| formula | theory | remark | forward activation barrier from the adsorbed reactant [eV] |
|---|---|---|---|
| MoO(HCl)(NH)Cl* → MoO(NH)Cl* + HCl* on the Mo/N-terminated β-Mo2N(001) surface | rev-vdW-DF2 | this method missed its lab check | 0.16 |
| scission of SiH2CH3* into SiHCH3* and H* on the (100) face of the δ phase of Ni2Si terminated by Ni (axes b < a < c) | r2SCAN+rVV10//rev-vdW-DF2 | the same calculation in rev-vdW-DF2 missed its lab check; the top lies below the separated reactants or products | 0.39 |